(101) face of α-cristobalite (SiO2) bearing 4.9 single silanols (≡Si–OH) per square nanometre, reaction O-H* + Al(OMe)3 → O-Al(OMe)2* + MeOH (first ligand exchange), simulation box cross-sectional area: 1.63 nm2
functional: transition-state theory on r2SCAN+rVV10
remark: this method missed its lab check on barriers; the products lie above the transition state
common logarithm of the rate coefficient in s⁻¹ for reaction from the adsorbed state at T = 100 °C: 9.9
common logarithm of the rate coefficient in s⁻¹ for reaction from the adsorbed state at T = 200 °C: 10.2
common logarithm of the rate coefficient in s⁻¹ for reaction from the adsorbed state at T = 300 °C: 10.4
common logarithm of the rate coefficient in s⁻¹ for reaction from the adsorbed state at T = 400 °C: 10.5